Computed values

Within HSE06 + Boltzmann transport with a constant relaxation time, Sc5Si3 in P6_3/mcm, hexagonal (structure optimized with r2SCAN) (remark: the same calculation in r2SCAN missed its lab check on Hall coefficients for a constant mean free path) is found to have a low-field ordinary Hall constant at 295 K for a field applied along the a direction (positive if hole-like) of -3.59 ×10⁻¹⁰ m³/C, a normal Hall coefficient at 295 K in a weak magnetic field parallel to c (negative for n-type conduction) of -4.77 ×10⁻¹⁰ m³/C and a directional mean of the ordinary Hall coefficient for ω_cτ ≪ 1 at 295 K (R_H < 0 for electrons) of -3.98 ×10⁻¹⁰ m³/C.
An In atom (bonded to 6 O; 3.94 Å from the defect) at an O vacancy holding one H (charge -1; as H on metal; the missing O was bonded to 3 In; nearest metals In at 2.1 Å, In at 2.4 Å, In at 2.5 Å, In at 3.2 Å and In at 3.6 Å) in amorphous In2O3 was studied in r2SCAN (remark: such values missed their lab check, which had only other elements; a learned potential made the glass; it may ionize in a larger cell; metals trap two of the electrons, and in HSE06 such forms are almost never as stable as charge +1; includes a lasting rearrangement of the glass; the sign means little, as η is near 1), where its ¹¹⁵In NQCC (C_Q) equals -161 MHz and its quadrupolar asymmetry parameter η_Q equals 0.91.
Within ωB97M-V//ωB97X-D3(BJ), the gas-phase reaction RuO4 + Si(NH2)4 → RuO3(NHSi(NH2)3)(OH) (second reactant: a molecular model of an amino group; surface modeled: silicon nitride) (remark: spin-contaminated) is found to have an Eckart tunnelling factor κ at 100 °C for the highest TS of 4.4, an Eckart tunnelling factor κ at 200 °C for the highest TS of 2.4, an Eckart tunnelling factor κ at 300 °C for the highest TS of 1.8 and an Eckart tunnelling factor κ at 400 °C for the highest TS of 1.5.
gaseous Hf(MeCp)Me(OMe) (name: methoxo(methyl)(methylcyclopentadienyl)hafnium) was studied in binary-encounter-Bethe (BEB) theory on Hartree-Fock orbitals with an ωB97M-V threshold (remark: not checked against measurements; Hartree-Fock's electronic state may differ from DFT's), where its Maxwellian electron-impact ionization rate coefficient at T_e = 2 eV equals 1.9e-15 m³/s, its Maxwellian electron-impact ionization rate coefficient at T_e = 3 eV equals 9.2e-15 m³/s, its Maxwellian electron-impact ionization rate coefficient at T_e = 5 eV equals 4.4e-14 m³/s and its Maxwellian electron-impact ionization rate coefficient at T_e = 10 eV equals 1.9e-13 m³/s.